Computed values

compound & space group & system & method & remark & result & measured \\
\hline
Ti$_5$Co & P6$_3$/mmc, No. 194 & V$_\text{Co}^{×}$, 36-atom cell, Ti-rich & DFT-PBEsol & - & formation energy 1.1 eV & - \\
HfTi$_2$C & Cmmm, No. 65 & V$_\text{Ti}^{×}$, 36-atom cell & DFT-HSE06 & - & electronic density of states near the Fermi level (within about 0.4 eV) 0.582 states/eV per atom & - \\
ruthenium diboride (RuB$_2$) & - & (100) film, about 10 Å thick, with Ir for the outermost Ru & TASK & - & electronic density of states near the Fermi level (within about 0.2 eV) 0.225 states/eV per atom & - \\
monoclinic ordered In0.1Ga0.1Al0.8As0.4Sb0.6 & Pm, No. 6 & - & revTPSS & - & median optical excitation energy 3.777 eV & - \\
WMo$_3$S$_3$Se$_5$ & Cm, No. 8 & S$_\text{Mo}^{×}$ (next to 2 S and 4 Se), 24-atom cell, from the pure elements & MACE-MPA-0 (machine-learned potential) & doubtful: it includes the strain energy of another functional's geometry & formation energy 4.9 eV & - \\
Mg$_2$PdGa$_8$ & Cmmm, No. 65 & - & DFT-r2SCAN & - & electronic density of states near the Fermi level (within about 0.4 eV) 0.334 states/eV per atom & - \\
YCu$_3$Ga$_2$ & P6/mmm, No. 191 & Al$_\text{Ga}$, 1 in 12 & DFT-PBEsol & - & electronic density of states near the Fermi level (within about 0.4 eV) 0.467 states/eV per atom & - \\
(100)-oriented BaAg$_2$BSe$_4$ surface & I$\bar{4}$2m, No. 121 & 10.2 Å film & DFT (LDA) & - & work function 5.3 eV & - \\
BaCdAsF & P4/nmm & (100) surface, 8.8 Å film & WC & - & ionization potential 3.4 eV & - \\
ZrNi$_5$Si & P4/mmm, No. 123 & Ni$_\text{Si}^{×}$, 28-atom cell & DFT-HSE06 & - & electronic density of states near the Fermi level (within about 0.4 eV) 0.238 states/eV per atom & - \\
AlIn$_2$N$_2$P & Imm2, No. 44 & - & DFT-r2SCAN & - & bulk modulus K 121 GPa & - \\
lead cyanamide (PbCN$_2$) & Pnma, No. 62 & sheet, 2 layers & rev-vdW-DF2 & - & electron affinity (EA) 2.9 eV & - \\
luzonite Cu$_3$AsS$_4$ & - & - & HSE12 & - & electronic density of states near the Fermi level (within about 0.4 eV) 0.000 states/eV per atom & - \\
Zr3Co2PtAl3 & P-62m & Ru substituting for Co, 1 in 6 & DFT-PBEsol & - & substitution energy E$_{sub}$ -0.1 eV & - \\
Mg$_2$AgGeTe$_4$ & I$\bar{4}$2m, No. 121 & V$_\text{Ag}^{×}$, 32-atom cell & DFT-PBEsol & - & electronic density of states near the Fermi level (within about 0.4 eV) 0.285 states/eV per atom & - \\
D019 Fe$_3$Ge & P6$_3$/mmc, No. 194 & Li$_\text{Ge}$, 1 in 6 & HSE03 & doubtful: the cells may differ in a second way, such as a distortion that only some of them made, so their differences needn't come from the stated change & electronic density of states near the Fermi level (within about 0.4 eV) 0.393 states/eV per atom; DOS spin polarization near E$_F$ -41.40 %; total magnetic moment per cell 51.96 μB; largest local spin magnetic moment μ$_{spin}$ 3.121 μB & - \\
Cs$_6$Na$_2$Pb$_7$Sb & P1, No. 1 & far pair & PET-OMAD-S (machine-learned potential) & - & pair interaction energy E$_{int}$ (negative values indicate attraction) 0.036 eV & - \\
Ti$_2$Sn & P6$_3$/mmc, No. 194 & Fe$_\text{Sn}$, 1 in 12 & DFT-r2SCAN & - & lattice parameter along the a axis 4.698 Å; length of lattice vector c 5.638 Å; average distance from the impurity site to the 11 nearest atoms 2.762 Å; change in cell volume per atom -1.016 % & - \\
(11$\bar{2}$0)-oriented Sc$_4$Pt$_2$AuAg surface & R$\bar{3}$m, No. 166 & 11.7 Å film & DFT-PBEsol & - & electronic density of states near the Fermi level (within about 0.2 eV) 0.755 states/eV per atom & - \\
(010)-oriented Au$_3$GeSb surface & P$\bar{1}$, No. 2 & 6.2 Å film & vdW-DF2 & - & work function 4.8 eV & - \\
ScTaGa & P4/nmm & (100) surface, 9.7 Å film & BEEF-vdW & - & electronic density of states near the Fermi level (within about 0.2 eV) 0.935 states/eV per atom & - \\
HfO2 & Pca21 & In substituting for Hf, 1 in 8 & DFT-PBEsol & - & theoretical widest gap in the density of states around E$_F$ 4.122 eV; theoretical electronic gap between occupied and empty levels 0.000 eV & undoped HfO2 (phase not stated): band gap = 6.0 eV \\
SrGeF & C2/m & - & DFT-PBEsol & - & hole effective mass m$_h$* harmonically averaged over directions 0.974 m₀ & - \\
SrLa$_7$ & Immm, No. 71 & - & HISS & - & theoretical electronic band gap 0.0 eV & - \\